- MnZrO₃ (manganese zirconium oxide) in R3c, gallium substitutional on manganese, 1 out of 8: DFT-r2SCAN net μ_spin per cell 4.002 Bohr magnetons, maximum atom-resolved spin moment 4.463 Bohr magnetons
- CdHgS2 in R3m: LAK (remark: doubtful: it includes the strain energy of another functional's geometry) formation energy -0.48 eV/atom
- Ba₂SbVO₆ in Pm: DFT-PBE lattice constant a 4.047 Å, lattice parameter b 6.478 Å, c-axis length 7.399 Å, mass per unit volume 4.834 g/cm³, mean NN distance 2.026 Å, β (conventional cell) 105.8 degrees
- SrZn5 in P6/mmm: DFT-PBE (remark: doubtful: it includes the strain energy of another functional's geometry) formation energy -0.20 eV/atom